First-principles data

Crystal; Symmetry; Functional; Dense-line contrast of the mask [%]; Mask's best-focus shift between two pitches [nm]
NiRhSn4; P4/mmm; Meep, on r2SCAN; 92.9; 11.9
S2Sc4Zn; I4/mmm; Meep, on r2SCAN; 96.0; 7.4